{"formula": "CrMnO4", "sg": "Cmmm", "case": "at 10 GPa", "xc": "GGA-PBEsol", "longest O bond length in the first coordination shell [Å]": 1.859, "relative change in volume ΔV/V0 [%]": -3.610}
{"formula": "TaNbO5", "sg": "Pmn21", "case": "-1.5% uniaxial strain along [001]", "xc": "r²SCAN", "longest O bond length in the first coordination shell [Å]": 2.199, "mean ε_trans [%]": 0.524}
{"formula": "sillimanite (Al2SiO5)", "case": "(100) biaxial strain, ε = +1.5%", "xc": "GGA-PBEsol", "longest O bond length in the first coordination shell [Å]": 1.947, "strain perpendicular to the (100) plane [%]": -1.537}
{"formula": "Ti2SnSiO8", "sg": "Pmmm, #47", "case": "at 8 GPa", "xc": "r²SCAN", "longest O bond length in the first coordination shell [Å]": 2.047, "relative change in volume ΔV/V0 [%]": -3.083}
{"formula": "sinoite (disilicon dinitride oxide)", "case": "(001) biaxial strain, ε = +2%", "xc": "GGA-PBEsol", "longest O bond length in the first coordination shell [Å]": 1.647, "strain perpendicular to the (001) plane [%]": -0.684}
{"formula": "TaOTe", "sg": "Pmn21, #31", "case": "at 7.5 GPa", "xc": "GGA-PBEsol", "longest O bond length in the first coordination shell [Å]": 2.032, "relative change in volume ΔV/V0 [%]": -5.280}
{"formula": "Mn2OS", "sg": "P21/m, #11", "case": "(100) biaxial strain, ε = -1.6%", "xc": "GGA-PBEsol", "longest O bond length in the first coordination shell [Å]": 2.160, "strain perpendicular to the (100) plane [%]": 1.469}
{"formula": "dicalcium ruthenate", "sg": "Cmce, #64", "case": "(001) biaxial strain, ε = +1%", "xc": "r²SCAN", "longest O bond length in the first coordination shell [Å]": 2.302, "strain perpendicular to the (001) plane [%]": -1.135}
{"formula": "HfVO4", "sg": "P21/c", "case": "+1.6% uniaxial strain along [010]", "xc": "GGA-PBEsol", "longest O bond length in the first coordination shell [Å]": 2.096, "mean ε_trans [%]": -0.644}
{"formula": "MgZn6O7", "sg": "Cm, #8", "case": "(001) biaxial strain, ε = +1.5%", "xc": "GGA-PBE", "longest O bond length in the first coordination shell [Å]": 2.019, "strain perpendicular to the (001) plane [%]": -1.925}
{"formula": "Mo2O3S3", "sg": "C2/m, #12", "case": "at 7.5 GPa", "xc": "GGA-PBEsol", "longest O bond length in the first coordination shell [Å]": 1.861, "relative change in volume ΔV/V0 [%]": -4.751}
{"formula": "NaVO2", "sg": "C2/m, #12", "case": "(001) biaxial strain, ε = +0.5%", "xc": "GGA-PBEsol", "longest O bond length in the first coordination shell [Å]": 2.053, "strain perpendicular to the (001) plane [%]": -0.294}
{"formula": "tantalum pentoxide", "sg": "Cmmm, #65", "case": "(001) biaxial strain, ε = +0.8%", "xc": "LDA", "longest O bond length in the first coordination shell [Å]": 2.196, "strain perpendicular to the (001) plane [%]": -0.084}
{"formula": "Ba3Ti2SnO9", "sg": "Cmmm, #65", "xc": "GGA-PBE", "longest O bond length in the first coordination shell [Å]": 2.109}
{"formula": "ordered Sn0.5Ge0.5O2", "sg": "Cmmm, #65", "case": "(001) biaxial strain, ε = +1%", "xc": "GGA-PBE", "longest O bond length in the first coordination shell [Å]": 2.133, "strain perpendicular to the (001) plane [%]": -0.648}
{"formula": "BaSrRu2O6", "sg": "Imm2, #44", "case": "at 20 GPa", "xc": "GGA-PBEsol", "longest O bond length in the first coordination shell [Å]": 1.934, "relative change in volume ΔV/V0 [%]": -8.631}